DFT results

Si(100)-(2×1), with one H on each dimer atom, reaction Si-H* + VCl4 → Si-VCl3* + HCl (ligand exchange on a hydrogen-ended surface), 1.18 nm² cell; transition-state theory on HSE06-D3(BJ)//r²SCAN+rVV10 (remark: not checked against measurements); common logarithm of the rate constant in s⁻¹ for the adsorbed reactant to cross the barrier at 300 °C: 2.9; common logarithm of the rate constant in s⁻¹ for the adsorbed reactant to cross the barrier at 400 °C: 4.3